| Compound | Space group | Case | Method | Median mean free path of heat-carrying phonons [nm] | v_median of heat-carrying phonons [km s⁻¹] | Median heat-carrier lifetime [ps] |
|---|---|---|---|---|---|---|
| indium antimonate | Cmmm | 300 K | r2SCAN meta-GGA | 66 | 3.6 | 18 |